Computed values

| crystal | case | theory | remark | result |
|---|---|---|---|---|
| one S atom on suspended monolayer hexagonal BN with a 21.8° tilt boundary composed of pentagon and heptagon rings that has B–B bonds | relaxed defect has inequivalent sides, one taken as the top | rev-vdW-DF2 on r2SCAN+rVV10 geometries | r2SCAN+rVV10 missed the one such barrier measured; bonds of the sheet break open; a lower site may be missing; the atom probably desorbs more easily than it passes; partly strain, at r2SCAN+rVV10's lattice constant | permeation barrier from above, referenced to the landing site 4.67 eV; penetration barrier from the lower side, relative to the initially adsorbed state 3.65 eV |
| Zr/1H-MoTe2 monolayer with one upper-face Te monovacancy (one Zr atom, no substrate) | - | rev-vdW-DF2 on r2SCAN+rVV10 geometries | not checked against measurements; from below, a trap on the path costs more to leave; leaving the opening costs more | permeation barrier through the sheet from the upper side, relative to the adsorption site where the atom lands 4.73 eV; out-of-plane diffusion barrier across the sheet from the bottom side, from the landing site 0.28 eV |
| single Cl atom on suspended monolayer h-BN with a tetravacancy formed by removing one N and its three nearest neighbours, its 6 edge atoms substituted by O | - | r2SCAN+rVV10 | r2SCAN+rVV10 missed the one such barrier measured; a trap on the path costs more to leave; the atom probably desorbs more easily than it passes | sheet-crossing barrier Eb referenced to the landing site 1.18 eV |
| one Na adatom on freestanding intact graphene with the in-plane lattice expanded by 4% biaxially | - | r2SCAN+rVV10 | not checked against measurements | out-of-plane migration barrier through the layer from the landing site 12.31 eV |
| one Nb atom on free-standing monolayer GaSe with one Se vacancy in the upper face | - | HSE06+rVV10 on r2SCAN+rVV10 geometries | not checked against measurements; a trap on the path costs more to leave; from below, a trap on the path costs more to leave; assumes that the spin changes freely; leaving the opening costs more; this method shows no barrier at that structure | out-of-plane diffusion barrier across the sheet from the bottom side, from the landing site -0.05 eV |
| one Ga atom on free-standing monolayer 1T-PtSe2 with one Pt vacancy | - | r2SCAN+rVV10 | not checked against measurements; a trap on the path costs more to leave; from below, a trap on the path costs more to leave; leaving the opening costs more | permeation barrier through the sheet from the upper side, relative to the adsorption site where the atom lands 0.03 eV; out-of-plane diffusion barrier across the sheet from the bottom side, from the landing site 1.49 eV |
| Cd single atom on a free-standing 1H-MoTe2 monolayer with a single O-for-Te substitution in the top Te layer | - | HSE06+rVV10 on r2SCAN+rVV10 geometries | not checked against measurements | permeation barrier through the sheet from the upper side, relative to the adsorption site where the atom lands 2.74 eV; out-of-plane diffusion barrier across the sheet from the bottom side, from the landing site 2.40 eV |
| one Pt atom on free-standing pristine monolayer 1H-WSe2, at 6% biaxial tension | - | HSE06+rVV10 on r2SCAN+rVV10 geometries | not checked against measurements; a trap on the path costs more to leave | out-of-plane migration barrier through the layer from the landing site 1.00 eV |
| one S atom on free-standing monolayer 1H-MoS2 with O in place of one S of the upper face | - | RPBE-D3(0) on r2SCAN+rVV10 geometries | r2SCAN+rVV10 missed the one such barrier measured; bonds of the sheet break open; the guest pulls one of the sheet's atoms from its place; the atom probably desorbs more easily than it passes; changing places with one of the sheet's atoms may be far easier; partly strain, at r2SCAN+rVV10's lattice constant | permeation barrier from above, referenced to the landing site 5.09 eV; penetration barrier from the lower side, relative to the initially adsorbed state 5.08 eV |
| lone calcium atom on a free-standing one-layer 1T-HfS2 membrane with two S vacancies, one in each face and as near each other as possible | - | rev-vdW-DF2 on r2SCAN+rVV10 geometries | not checked against measurements | out-of-plane migration barrier through the layer from the landing site 1.80 eV |
| one H atom interacting with a free-standing 1H-MoS2 monolayer containing one V_S on its top face | - | r2SCAN+rVV10 | r2SCAN+rVV10 missed the one such barrier measured | permeation barrier from above, referenced to the landing site 2.09 eV; penetration barrier from the lower side, relative to the initially adsorbed state 0.80 eV; energy at the translocation transition state referenced to the gas-phase atom -0.60 eV; transition-state energy for passing through the sheet, relative to ½ H2 1.73 eV; ETS for crossing the sheet vs an adatom on the pristine sheet 0.16 eV |
| lone calcium atom on a free-standing one-layer 1T-SnS2 membrane with two S vacancies, one in each face and as near each other as possible | - | r2SCAN+rVV10 | not checked against measurements; may not be converged | out-of-plane migration barrier through the layer from the landing site 2.46 eV |
| Re/1T-SnS2 monolayer with one upper-face S monovacancy (one Re atom, no substrate) | - | r2SCAN+rVV10 | not checked against measurements; a trap on the path costs more to leave; from below, a trap on the path costs more to leave | permeation barrier through the sheet from the upper side, relative to the adsorption site where the atom lands 0.94 eV; out-of-plane diffusion barrier across the sheet from the bottom side, from the landing site 1.57 eV |
| single Pb atom on freestanding 1H-NbS2 monolayer with an S divacancy formed by removing the top and bottom S atoms of one column | - | r2SCAN+rVV10 on rev-vdW-DF2 geometries | not checked against measurements; noisy, as this method makes the sheet falsely magnetic | out-of-plane migration barrier through the layer from the landing site 2.56 eV |
| one Ca atom on free-standing graphene with a divacancy whose 4 rim atoms are replaced by N and O in turn | - | r2SCAN+rVV10 | not checked against measurements; leaving the opening costs more | out-of-plane migration barrier through the layer from the landing site 1.40 eV |
| lone Zr atom on a substrate-free pristine InSe single layer | - | HSE06+rVV10 on r2SCAN+rVV10 geometries | not checked against measurements; may not be converged; a trap on the path costs more to leave; the highest hop lies on one face, not in the crossing; this method shows no barrier at that structure | out-of-plane migration barrier through the layer from the landing site -0.05 eV |
| one Zn atom on free-standing monolayer 1H-MoTe2 with O in place of one Te of the upper face | - | RPBE on r2SCAN+rVV10 geometries | not checked against measurements; assumes that the spin changes freely | permeation barrier through the sheet from the upper side, relative to the adsorption site where the atom lands 2.64 eV; out-of-plane diffusion barrier across the sheet from the bottom side, from the landing site 2.66 eV |
| one Sr atom on unsupported monolayer 1H-MoS2 with a 21.8° tilt boundary of pentagon-heptagon pairs, Mo-Mo bonded | - | rev-vdW-DF2 on r2SCAN+rVV10 geometries | not checked against measurements; assumes that the spin changes freely | out-of-plane migration barrier through the layer from the landing site 6.69 eV |
| single Ga atom on freestanding 1H-MoTe2 monolayer with an Te divacancy formed by removing the top and bottom Te atoms of one column | - | rev-vdW-DF2 on r2SCAN+rVV10 geometries | not checked against measurements; a trap on the path costs more to leave; leaving the opening costs more | out-of-plane migration barrier through the layer from the landing site 0.53 eV |